Computed values

We ran DFT (PBEsol) on tetragonal Mg5 Ni1 Pd4 (space group P4/mmm) and found that its atomic volume is 15 Å^3/atom.
When orthorhombic Ir1 Ni1 Y2 (space group Amm2) is calculated with DFT (PBEsol), the atomic volume is 20 Å^3/atom.
We ran r2SCAN+D3(BJ)-ATM on the (100) surface of tetragonal Ga1 Nb1 Zr1 (space group P4/nmm) (slab thickness = 7.6 Å) and found that its near-Fermi-level density of states (DOS, window half-width ≈ 0.2 eV) is 0.846 states/eV per atom.
When the (001) surface of tetragonal Hf4 N4 Nb1 (space group I4/m) (slab thickness = 9.1 Å) is calculated with DFT (r2SCAN), the near-Fermi-level density of states (DOS, window half-width ≈ 0.2 eV) is 0.328 states/eV per atom.
When orthorhombic Cd1 S2 Se1 Zn2 (space group Cmc21) is calculated with DFT (LDA) (remark: doubtful: it includes the strain energy of another functional's geometry), the formation energy from the elements is -0.7 eV per atom.
We ran DFT (PBEsol) on rhombohedral As2 Ga5 N2 Sb1 (space group R3m) and found that its C44 is 33.78 GPa, its VRH Poisson's ratio is 0.288, its aggregate compressional wave velocity V_P is 4.820 km/s, its transverse sound velocity v_t of the polycrystalline aggregate is 2.628 km/s and its Debye temperature from elastic wave velocities is 328.1 K.
When a Va_Se (q = 0) center in tetragonal Bi2 K2 Sc2 Se1 (space group I4/mmm) (35-atom simulation cell) is calculated with DFT (r2SCAN), the mean outward relaxation of the nearest neighbours around the defect is -0.116 Å and the max. displacement of host atoms is 0.116 Å.
We ran SOGGA11 on a Li_Mn center in tetragonal As1 Cs1 Mn1 (space group P4/nmm) (1 in every 8 substituted) and found that its maximum atom-resolved spin moment is 3.347 μB.
We ran DFT (PBEsol) on a Co_Al center in tetragonal Ag1 Al2 Cu1 S4 (space group I-42m) (1 in every 8 substituted) and found that its ΔE_sub is 2.5 eV.
We ran hybrid DFT (HSE06) on the (101) surface of tetragonal Mg3 Sr4 (space group I4/mmm) (slab thickness = 8.1 Å) and found that its calculated E_gap is 0.0 eV.
We ran DFT (PBEsol) on monoclinic Br2 Cl1 Rb1 Tl2 (space group Cm) and found that its formation energy from the elements is -1.2 eV per atom.
When a neutral Zr vacancy in ZrAuGe2 (space group P4/mmm) (32-atom cell) is calculated with DFT (r2SCAN), the mean outward relaxation of the nearest neighbours around the defect is -0.130 Å and the max. displacement of host atoms is 0.158 Å.
When the (11-20) surface of MgCd4S2Te3 (space group R3m) (4.4 Å film) is calculated with BEEF-vdW, the calculated minimum direct band gap is 2.155 eV.
When a Ge_Bi center in tetragonal As1 Bi1 Cs2 Sr2 (space group P4mm) (1 in every 4 substituted) is calculated with DFT (r2SCAN), the ΔE_sub is 2.1 eV.
We ran DFT (PBEsol) on tetragonal Ag1 Cd2 Ga1 O4 (space group I-42m) and found that its atomic volume is 15 Å^3/atom.
We ran BEEF-vdW on rhombohedral Mg1 Ni2 O6 Sb1 (space group R3) and found that its near-Fermi-level density of states (DOS, window half-width ≈ 0.4 eV) is 0.231 states/eV per atom, its spin polarisation in the vicinity of the Fermi level is 85.56 % and its maximum atom-resolved spin moment is 1.255 μB.
When a Sb_P (q = 0) center in monoclinic As1 P2 Sb3 Sc6 (space group C2/m) (pure-element reservoirs, 36-atom supercell) is calculated with DFT (r2SCAN), the E_form is 1.4 eV.
When a Li_Mg center (site 1 of 3) in monoclinic Cd3 Mg3 S4 Te2 (space group Cm) (1 in every 9 substituted) is calculated with PET-MAD-S 1.6 (machine-learned potential), the ΔE_sub is 0.7 eV.
When a Ga_Mn center (next to 4 Co and 4 Mn) in cubic Al1 Co1 Mn2 (space group F-43m) (1 in every 16 substituted) is calculated with DFT (r2SCAN), the ΔE_sub is -0.3 eV.
When a Hf_Zr (q = 0) center in rhombohedral Hf1 N5 V2 Zr2 (space group R-3m) (40-atom simulation cell) is calculated with MS1, the near-Fermi-level density of states (DOS, window half-width ≈ 0.4 eV) is 0.434 states/eV per atom, the spin polarisation in the vicinity of the Fermi level is 38.66 %, the total spin magnetic moment of the cell is 14 μB and the maximum atom-resolved spin moment is 1.920 μB.
We ran hybrid DFT (HSE06) on a Hg_In center in orthorhombic In1 Mg2 N4 P1 (space group Pmn21) (1 in every 8 substituted) and found that its calculated widest band gap in the vicinity of the Fermi level is 1.868 eV, its calculated E_gap (HOMO-LUMO) is 1.027 eV, its total spin magnetic moment of the cell is 1 μB and its maximum atom-resolved spin moment is 0.448 μB.
When a vanadium substitutional on niobium in hexagonal Mo1 N6 Nb2 Zr3 (space group P-6m2) (1 in every 8 substituted) is calculated with MACE-MPA-0 (machine-learned potential), the ΔE_sub is 0.8 eV.
We ran hybrid DFT (HSE06) on monoclinic F5 La1 Sr1 (space group C2/c) and found that its formation energy from the elements is -4.2 eV per atom.
When a Fe_Ru center in cubic Al1 Cu1 Ru1 (space group F-43m) (1 in every 8 substituted) is calculated with DFT (PBEsol), the unit-cell parameter a is 5.603 Å, the mean distance between the dopant and its 4 nearest neighbours is 2.327 Å and the volume change per atom is -0.304 %.
When the (100) surface of orthorhombic Mg1 Pb2 S1 Se2 (space group Imm2) (slab thickness = 10.2 Å) is calculated with vdW-DF3-opt2 (remark: doubtful: the gap is so narrow that the bands may be crossed or inverted), the calculated minimum direct band gap is 0.311 eV.
When the (101) surface of Nb4GaGe (space group P4/mcc) (8.0 Å film) is calculated with hybrid DFT (HSE06), the near-Fermi-level density of states (DOS, window half-width ≈ 0.2 eV) is 0.538 states/eV per atom.
When the (010) surface of La2Mn2CGe2 (space group C2/m) (10.2 Å film) is calculated with DFT (r2SCAN) (remark: doubtful), the work function φ is 3.6 eV.
We ran DFT (r2SCAN) on a Re_Si center in tetragonal Nb3 Si2 (space group P4/mbm) (1 in every 12 substituted) and found that its unit-cell parameter a is 6.753 Å, its length of lattice vector c is 3.523 Å, its mean distance between the dopant and its 9 nearest neighbours is 2.676 Å and its volume change per atom is 1.165 %.
When the (100) surface of tetragonal Ba1 O1 Sb2 Sr3 (space group I4mm) (slab thickness = 5.0 Å) is calculated with DFT (PBEsol), the surface energy σ is 0.6 J/m^2.
We ran DFT (r2SCAN) on a Ga_Ru (q = 0) center in cubic Ga1 Mn1 Ru1 Ta1 (space group F-43m) (32-atom simulation cell) and found that its mean outward relaxation of the nearest neighbours around the defect is 0.038 Å and its max. displacement of host atoms is 0.055 Å.
When a Va_Ir (q = 0) center (site 2 of 3) in monoclinic Ir3 Ru3 W2 (space group Pm) (pure-element reservoirs, 32-atom supercell) is calculated with DFT (r2SCAN), the E_form is 3.7 eV.
When triclinic In5 Sb2 Sc1 Te4 (space group P1) is calculated with DFT (r2SCAN), the near-Fermi-level density of states (DOS, window half-width ≈ 0.4 eV) is 0.376 states/eV per atom and the excess enthalpy over a mechanical mixture of C2/c Sc3SbTe2 and C2/c In3SbTe2 is 18.66 meV/atom.